Lu2TlF7 in Cmmm, (100) facet, t_film = 10.3 Å; HSE06 hybrid DFT; surface energy: 0.4 J m⁻²